tetragonal Cu2Ti3Zn in P4/mmm, keeping the Sc3Cu2Zn lattice by AM05 -> electronic DOS in a window of about ±0.2 eV centered on the Fermi energy 1.222 states/eV per atom, electron spin polarization in an energy window around E_F -23.67 %, maximum local spin moment 0.659 Bohr magnetons
rhombohedral IrKS2 in R-3m by r²SCAN -> electronic DOS in a window of about ±0.2 eV centered on the Fermi energy 0.182 states/eV per atom, average electron speed at the Fermi level 2.073 10⁵ m/s